* Sm7Tl6Si2 (space group Cmmm): r²SCAN ρ 9.65 g cm⁻³, energy relative to competing phases 25 meV atom⁻¹, DOS(EF) 0.48 per eV per atom
* Na3CrO4 (space group I-42m): r²SCAN+rVV10 ρ 2.68 g cm⁻³, energy relative to competing phases 9 meV atom⁻¹, cohesive energy Ec 4.31 eV per atom